Simulation summary

[LAK on r2SCAN geometries] amorphous InGaZnO4 quenched at 3 K/ps, O atom (bonded to 2 Ga and 1 Zn at 1.84 to 1.97 Å), quenched, defect-free, sample ID 5 (remark: such values missed their lab check; a learned potential made the glass): ¹⁷O quadrupolar coupling constant C_Q = -4.71 MHz